Q: What does r2SCAN+rVV10 give for MoCl5 adsorbed on a full inhibitor layer of butanethiol (bound by BuSH + OH* → C4H9S* + H2O; 3.0 per nm²) on hydroxylated monoclinic ZrO2(-111), with 4.5 bridging OH per nm² (1.33 nm² cell)?
A: The d$_{min}$(Cl_molecule–Zr_surface) is 2.73 Å, the smallest separation between an Mo atom of the molecule and an S atom of an inhibitor is 2.34 Å, the Δz of the precursor's Mo from the undisturbed layer's top heavy atom, positive above it is -2.3 Å and the net charge of the adsorbed molecule by Bader charge analysis is -0.55 e.